{"compound": "Fm-3m Al(100) on Fm-3m HfN(100)", "method": "r2SCAN+rVV10", "work of interfacial separation [J/m2]": 1.86, "shortest interatomic distance across the interface [angstrom]": 2.23, "work function of Al minus that of HfN [eV]": 2.28}
{"compound": "Fd-3m LaMg2 (100) with a Fm-3m TiN (100) overlayer, coincidence cell 2", "method": "r2SCAN+rVV10", "work of interfacial separation [J/m2]": 1.79, "shortest interatomic distance across the interface [angstrom]": 2.08, "work function of TiN minus that of LaMg2 [eV]": -0.634}
{"compound": "Fm-3m Li3Sb(100) on Pnna GeAsSe(001)", "method": "r2SCAN+rVV10", "work of interfacial separation [J/m2]": 0.501, "shortest interatomic distance across the interface [angstrom]": 2.55, "interface dipole potential step ΔV [eV]": -1.51}
{"compound": "F-43m ZnS (110) with an I41md NbAs (103) overlayer, coincidence cell 2", "method": "r2SCAN+rVV10", "remark": "this method failed a lab check: work of separation", "work of interfacial separation [J/m2]": 0.601}
{"compound": "Fm-3m CaF2(111) on R-3m TlErS2(0001)", "method": "r2SCAN+rVV10", "work of interfacial separation [J/m2]": 0.199, "shortest interatomic distance across the interface [angstrom]": 3.20, "interface dipole potential step ΔV [eV]": -0.0550}
{"compound": "Pm-3m SrTiO3(110) on C2/m Zn2V2O7(021)", "method": "r2SCAN+rVV10", "work of interfacial separation [J/m2]": 1.35, "shortest interatomic distance across the interface [angstrom]": 1.94, "interface dipole potential step ΔV [eV]": -1.60}
{"compound": "P42/mnm ZnF2 (110) with a P42/mnm SnO2 (110) overlayer", "method": "r2SCAN+rVV10", "work of interfacial separation [J/m2]": 2.17, "shortest interatomic distance across the interface [angstrom]": 1.95, "interface dipole potential step ΔV [eV]": 0.0800}
{"compound": "R-3 ZnPdF6(0001) on R-3c AlF3(0001)", "method": "r2SCAN+rVV10", "work of interfacial separation [J/m2]": 1.97, "shortest interatomic distance across the interface [angstrom]": 1.84, "interface dipole potential step ΔV [eV]": -1.33}
{"compound": "Fm-3m Na2S(111) on P-3m1 CaI2(0001)", "method": "r2SCAN+rVV10", "work of interfacial separation [J/m2]": 0.202, "shortest interatomic distance across the interface [angstrom]": 3.70, "interface dipole potential step ΔV [eV]": -0.0923}
{"compound": "Pm-3m YbHg (111) with a P63/mmc Ru (0001) overlayer", "method": "r2SCAN+rVV10", "work of interfacial separation [J/m2]": 2.73, "shortest interatomic distance across the interface [angstrom]": 2.80, "work function of Ru minus that of YbHg [eV]": 1.67}
{"compound": "F-43m ZnS (100) with a Pm-3m YZn (100) overlayer", "method": "r2SCAN+rVV10", "remark": "this method failed a lab check: work of separation", "work of interfacial separation [J/m2]": 2.72}
{"compound": "P4mm BaTiO3 (110) with a Fd-3m Y2Ti2O7 (110) overlayer", "method": "r2SCAN+rVV10", "work of interfacial separation [J/m2]": 1.30, "shortest interatomic distance across the interface [angstrom]": 1.77, "interface dipole potential step ΔV [eV]": -0.0646}
{"compound": "P61 In2Se3 (10-10) with a P-3m1 MgCl2 (0001) overlayer", "method": "r2SCAN+rVV10", "work of interfacial separation [J/m2]": 0.150, "shortest interatomic distance across the interface [angstrom]": 3.52, "interface dipole potential step ΔV [eV]": -0.116}
{"compound": "P21/c ZrO2 (110) with a Fm-3m NaH (100) overlayer, coincidence cell 2", "method": "r2SCAN+rVV10", "work of interfacial separation [J/m2]": 0.963, "shortest interatomic distance across the interface [angstrom]": 2.03, "interface dipole potential step ΔV [eV]": -1.05}
{"compound": "Pt(111) on Ca-ended CaSnO3(010) (orthorhombic perovskite structure)", "method": "r2SCAN+rVV10", "remark": "this method failed a lab check: a work of adhesion's change between two substrates", "work of separation (WoS) [J/m2]": 1.20, "adhesion energy W_ad (capped at twice the metal's surface energy) [J/m2]": 1.20, "contact angle [°]": 115}
{"compound": "Fm-3m AgCl(100) on Fm-3m AgBr(100), fit 2", "method": "r2SCAN+rVV10", "work of interfacial separation [J/m2]": 0.562, "shortest interatomic distance across the interface [angstrom]": 2.86, "interface dipole potential step ΔV [eV]": 0.284}